Zn4Be2Te3Se3 (space group Cm) by DFT-PBEsol => mean nearest-neighbour (NN) distance of tellurium for a coordination number of 4 2.523 Å
Ag2As2S3Te3 (space group Cm) by DFT-PBE => mean nearest-neighbour (NN) distance of tellurium for a coordination number of 4 2.839 Å
Cd4STe2Se (space group Pmm2) by DFT (LDA) => mean nearest-neighbour (NN) distance of tellurium for a coordination number of 4 2.754 Å
Zn4Cd6S6Te3Se (space group P1) by DFT-PBEsol => mean nearest-neighbour (NN) distance of tellurium for a coordination number of 4 2.716 Å